| Compound | Space group | Case | Method | Remark | Isotropic hyperfine coupling constant of ¹⁷⁷Hf [MHz] | ¹⁷⁷Hf dipolar HFC A_dip (A∥ = A_iso + 2A_dip) [MHz] |
|---|---|---|---|---|---|---|
| HfO2 | Pca21 | C on O's site next to a vacancy of O, charge +3, spin 1/2, on the O site with 3 Hf at a mean 2.10 Å and the O site with 4 Hf at a mean 2.18 Å, about C1 symmetry, nucleus: Hf with 6 O at 2.02 to 2.18 Å, 2.99 Å from the atom with the most spin | r²SCAN on HSE06 geometries | the electron may be partly the host's own; the isotropic part lacks core polarization | 11.4 | 2.53 |